## bilayer of GaSe-type Ga2SeTe (Se-Ga-Ga-Te from the bottom) in AbbA CaaC stacking, sites lettered from the bottom, anions in capitals
optB86b-vdW results
remark: not checked against measurements
energy of the valence band top measured from the vacuum level above: -4.913 eV
conduction band minimum relative to the top vacuum level: -4.068 eV

## 4-layer GaSe stack in AbbA BccB CaaC BccB stacking order, sites lettered from the bottom, anions in capitals
rev-vdW-DF2 with spin-orbit coupling results
remark: not checked against measurements
E_VBM − E_vac (top-side vacuum, k at 0.11 of Γ→K): -5.397 eV
VBM weight on layer 1 from the bottom: 14 %
VBM weight on layer 2 from the bottom: 34 %
VBM weight on layer 3 from the bottom: 36 %
VBM weight on layer 4 from the bottom: 16 %
CBM energy at the Γ point referenced to the top-surface vacuum level: -4.399 eV

## bilayer WSSe with the S–S interface (Se–W–S/S–W–Se) and AbA BcB stacking, under a vertical pressure of 1 GPa, sites lettered from the bottom, anions in capitals
DFT-LDA results
remark: not checked against measurements
energy of the valence band top measured from the vacuum level above: -4.625 eV
conduction band minimum relative to the top vacuum level: -3.748 eV

## SnS2-supported ZrSSe layer (Se-Zr-S bottom to top) in AbC AbC registry, sites lettered from the bottom, anions in capitals, strained to a common lattice
rev-vdW-DF2 with spin-orbit coupling results
remark: not checked against measurements
valence-band maximum (VBM) at Γ vs. vacuum above the slab: -5.861 eV
VBM weight on layer 1 from the bottom: 0.00 %
VBM weight on layer 2 from the bottom: 100 %
CB edge position (M point) vs. top vacuum level: -5.488 eV
proportion of the conduction-band-edge state localised in layer 1 from the bottom: 43 %
proportion of the conduction-band-edge state localised in layer 2 from the bottom: 57 %

## 2D ZrOF2 (monolayer, NbOI2 prototype), relaxed from a polar start
r²SCAN results
remark: not checked against measurements; it has no polar well
energy of the valence band top measured from the vacuum level above: -7.252 eV
conduction band minimum relative to the top vacuum level: -3.236 eV

## bilayer of GaSe-type Ga2SSe (Se-Ga-Ga-S from the bottom) on SnS2 in AbC AccA stacking, sites lettered from the bottom, anions in capitals, strained to a common lattice
HSE06 on r²SCAN+rVV10 geometries results
remark: not checked against measurements
E_VBM − E_vac (top-side vacuum, k at 0.24 of Γ→K): -6.586 eV
VBM weight on layer 1 from the bottom: 7 %
VBM weight on layer 2 from the bottom: 93 %
CB edge position (M point) vs. top vacuum level: -5.124 eV
proportion of the conduction-band-edge state localised in layer 1 from the bottom: 98 %
proportion of the conduction-band-edge state localised in layer 2 from the bottom: 2 %

## HfSSe (S-Hf-Se from the bottom) on HfS2 bilayer in AbC BcA stacking, sites lettered from the bottom, anions in capitals, strained to a common lattice
optB86b-vdW results
remark: not checked against measurements
energy of the valence band top measured from the vacuum level above: -5.782 eV
conduction band minimum relative to the top vacuum level: -5.359 eV

## a parallel bilayer of H-WTe2 on SnS2 in AbC BcB stacking, sites lettered from the bottom, anions in capitals, strained to a common lattice
optB86b-vdW results
remark: not checked against measurements; rough, as the gap is nearly or fully closed
energy of the valence band top measured from the vacuum level above: -4.942 eV
conduction band minimum relative to the top vacuum level: -4.929 eV